Simulation summary

Co5Ni4Cu3 (space group Cm) was studied in BEEF-vdW, where its electronic density of states near the Fermi level (within about 0.4 eV) equals 1.027 states/eV per atom, its spin polarization around the Fermi energy equals -67.33 % and its largest local magnetic moment (spin contribution) equals 1.661 μB. V substituting for Nb (site 2 of 2) in Nb2TiSiC4 (space group P3m1) (1 in 8) was studied in DFT-PBEsol, where its electronic density of states near the Fermi level (within about 0.4 eV) equals 0.415 states/eV per atom. Zn incorporated on the Ni sublattice (site 3 of 5) in BiSn$_{3}$Ni$_{12}$ (space group P4/mmm) (8.33% Zn substitution) was studied in DFT-HSE06, where its electronic density of states near the Fermi level (within about 0.4 eV) equals 0.423 states/eV per atom. Within r2SCAN+rVV10, Fe incorporated on the Mn sublattice in β-MnO$_{2}$ (space group P4$_{2}$/mnm) (substituted fraction x = 1/8) is found to have an electronic density of states near the Fermi level (within about 0.4 eV) of 0.090 states/eV per atom, a spin polarization around the Fermi energy of 36.84 %, a M$_{tot}$ per cell of 0.994 μB and a largest local magnetic moment (spin contribution) of 2.737 μB. Y3Pd2Zn (space group P-3m1) was studied in DFT-PBEsol, where its electronic density of states near the Fermi level (within about 0.4 eV) equals 0.673 states/eV per atom. Within optB88-vdW, La3Al3TlSn2 (space group Cm) is found to have an electronic density of states near the Fermi level (within about 0.4 eV) of 0.418 states/eV per atom. Within r2SCAN-L, V substituting for Cr in MoCr2 (space group Fd-3m) (1 in 16) is found to have an electronic density of states near the Fermi level (within about 0.4 eV) of 1.310 states/eV per atom. W incorporated on the Sc sublattice in Sc$_{2}$NO (space group R-3m) (substituted fraction x = 1/26) was studied in r2SCAN+SOC, where its electronic density of states near the Fermi level (within about 0.4 eV) equals 0.257 states/eV per atom. Within DFT-r2SCAN, NiPtFeMn (space group Imm2) is found to have an electronic density of states near the Fermi level (within about 0.4 eV) of 0.970 states/eV per atom and a largest local magnetic moment (spin contribution) of 3.556 μB. Substitutional La (14-fold site) in beta-W (substituted fraction x = 1/32) was studied in SCAN, where its electronic density of states near the Fermi level (within about 0.4 eV) equals 0.495 states/eV per atom. Within DFT-HSE06, Al substituting for As in La4BiAs2 (space group P21/m) (1 in 8) is found to have an electronic density of states near the Fermi level (within about 0.4 eV) of 0.616 states/eV per atom. Within SOGGA, Fe incorporated on the Cu sublattice in CuAg$_{2}$Co (space group Pmm2) (substituted fraction x = 1/8) is found to have an electronic density of states near the Fermi level (within about 0.4 eV) of 0.899 states/eV per atom, a spin polarization around the Fermi energy of -65.35 %, a M$_{tot}$ per cell of 16.38 μB and a largest local magnetic moment (spin contribution) of 2.959 μB. Within DFT-r2SCAN, PdPt$_{3}$Zr$_{2}$Si$_{4}$ (space group P-4m2) is found to have an electronic density of states near the Fermi level (within about 0.4 eV) of 0.356 states/eV per atom. Within DFT-PBEsol, Zr$_{2}$Hf$_{2}$N$_{3}$ (space group R3m) (remark: doubtful: the average over energy may be far from the value at the Fermi level itself, and can even change the other way) is found to have an electronic density of states near the Fermi level (within about 0.4 eV) of 0.437 states/eV per atom. Within DFT-PBEsol, a neutral Ga monovacancy (9-fold site) in Ga$_{2}$IrSr$_{2}$ (space group C2/m) (30-atom supercell) is found to have an electronic density of states near the Fermi level (within about 0.4 eV) of 0.664 states/eV per atom. Within DFT-r2SCAN, Na incorporated on the In sublattice (7-fold site) in In$_{7}$Pd$_{3}$ (space group Im-3m) (substituted fraction x = 1/28) (remark: doubtful) is found to have an electronic density of states near the Fermi level (within about 0.4 eV) of 0.254 states/eV per atom. Within DFT-r2SCAN, WP (space group P-6m2) is found to have an electronic density of states near the Fermi level (within about 0.4 eV) of 0.374 states/eV per atom. As substituting for Te (site 2 of 3) in HfPt3Se5Te3 (space group P3m1) (1 in 9) was studied in HSE06+D3(BJ), where its electronic density of states near the Fermi level (within about 0.4 eV) equals 0.136 states/eV per atom. Within DFT-PBEsol, a neutral Au antisite on the Cu site in CuAuBa (space group P-6m2) (24-atom supercell) (remark: doubtful) is found to have an electronic density of states near the Fermi level (within about 0.4 eV) of 0.407 states/eV per atom. Within TM, Y substituting for Zr in C15 ZrCo2 (space group Fd-3m) (1 in 8) is found to have an electronic density of states near the Fermi level (within about 0.4 eV) of 1.269 states/eV per atom. A neutral Sr vacancy (site 2 of 2) in Sr2Bi3 (space group Pnna) (40-atom cell) was studied in DFT-r2SCAN (remark: doubtful), where its electronic density of states near the Fermi level (within about 0.4 eV) equals 0.333 states/eV per atom. Within r2SCAN+SOC, a neutral Pd-on-Sc antisite (next to 8 Pd and 6 Sc) in Sc4IrPd3 (space group P4/mmm) (32-atom cell) is found to have an electronic density of states near the Fermi level (within about 0.4 eV) of 0.565 states/eV per atom. A neutral Zn antisite on the Ge site (site 3 of 3) in GaZn$_{3}$Ca$_{2}$Ge$_{4}$ (space group P-4m2) (30-atom supercell) was studied in optPBE-vdW, where its electronic density of states near the Fermi level (within about 0.4 eV) equals 0.284 states/eV per atom. A neutral Al vacancy (next to 8 Al and 4 Mo) in Mo4NiCuAl10 (space group Pmmm) (32-atom cell) was studied in r2SCAN+rVV10, where its electronic density of states near the Fermi level (within about 0.4 eV) equals 0.488 states/eV per atom, its spin polarization around the Fermi energy equals -38.40 %, its M$_{tot}$ per cell equals 3.565 μB and its largest local magnetic moment (spin contribution) equals 0.886 μB. Bi substituting for Ge (site 1 of 2) in hexagonal Pd2Ge (space group P-62m) (16.7% Bi) was studied in DFT-HSE06, where its electronic density of states near the Fermi level (within about 0.4 eV) equals 0.155 states/eV per atom. CrIr2Rh (space group I-4m2) was studied in DFT-HSE06, where its electronic density of states near the Fermi level (within about 0.4 eV) equals 0.621 states/eV per atom, its spin polarization around the Fermi energy equals 17.78 % and its largest local magnetic moment (spin contribution) equals 3.125 μB. Within optB88-vdW, Ta3W2Mo4 (space group P-3m1) is found to have an electronic density of states near the Fermi level (within about 0.4 eV) of 0.494 states/eV per atom. Within TM, CuZr$_{3}$P (space group Cmcm) is found to have an electronic density of states near the Fermi level (within about 0.4 eV) of 0.832 states/eV per atom. Pt incorporated on the Co sublattice in Cu$_{2}$CoRu (space group P4/mmm) (substituted fraction x = 1/9) was studied in DFT-HSE06, where its electronic density of states near the Fermi level (within about 0.4 eV) equals 0.431 states/eV per atom, its spin polarization around the Fermi energy equals -14.45 %, its M$_{tot}$ per cell equals 29.81 μB and its largest local magnetic moment (spin contribution) equals 2.216 μB. Within DFT-r2SCAN, Au incorporated on the Cu sublattice (site 1 of 2) in Cu$_{3}$Ni$_{4}$Pd (space group P2/c) (substituted fraction x = 1/12) is found to have an electronic density of states near the Fermi level (within about 0.4 eV) of 0.849 states/eV per atom, a spin polarization around the Fermi energy of -62.24 %, a M$_{tot}$ per cell of 11.35 μB and a largest local magnetic moment (spin contribution) of 0.771 μB. A neutral Hf antisite on the vanadium site in VTi$_{2}$Hf$_{2}$N$_{5}$ (space group R-3m) (40-atom supercell) was studied in rev-vdW-DF2, where its electronic density of states near the Fermi level (within about 0.4 eV) equals 0.432 states/eV per atom. Sc$_{6}$S$_{5}$ (space group C2/m) was studied in DFT-PBEsol, where its electronic density of states near the Fermi level (within about 0.4 eV) equals 0.483 states/eV per atom.